Simulation summary

near-interfacial V_O defect containing 2 added F atoms, a-Al$_{2}$O$_{3}$ on a-InGaZnO$_{4}$, 1.6 Å into the amorphous InGaZnO4 from interface 2 / HSE06 (remark: one site in one model) / net spin moment (charge state 0) 0.00 μB
TiN(111) fully covered by F atoms sitting where the next N layer would be, reaction Mo(CO)6 → Mo(CO)5* + CO, 0.93 nm² cell / r2SCAN+rVV10 (remark: the saddle may be that of another motion) / Mo-F distance at the transition state (a bond that the reaction forms) 3.20 Å / Mo-C distance at the transition state (a bond that the reaction breaks) 3.50 Å / lower bound on the transition state's imaginary frequency 59 cm-1 / zero-point correction to the transition-state energy (relative to the separated reactants) -0.04 eV
[Ru(C$_{4}$H$_{4}$O$_{6}$)(H$_{2}$O)$_{3}$]⁰(aq), octahedral, singlet, ligand bound by 1 alcohol OH and 2 carboxyl O, protonated at alcohol O and coordinated alcohol O; ligand, in any protonation state: L-tartrate / ωB97M-V/SMD//B3LYP-D4 with no outer waters / lowest Wiberg bond order from Ru to the ligand's carboxyl O 0.35 / highest Wiberg bond order from Ru to the ligand's carboxyl O 0.36 / Wiberg bond order from Ru to the ligand's alcohol OH 0.29 / lowest Wiberg bond order from Ru to water 0.26 / highest Wiberg bond order from Ru to water 0.28
isolated neutral V–Pb diatomic system, lowest electronic state found, classical scattering by the repulsive part of the potential, Pb striking V at rest, by laboratory energy / scalar-relativistic r2SCAN (remark: not checked against measurements) / nuclear stopping cross section (at 507 eV) 790 eV Å² / nuclear stopping cross section (at 1520 eV) 1460 eV Å² / nuclear stopping cross section (at 5067 eV) 2630 eV Å² / nuclear stopping cross section (at 15202 eV) 4250 eV Å²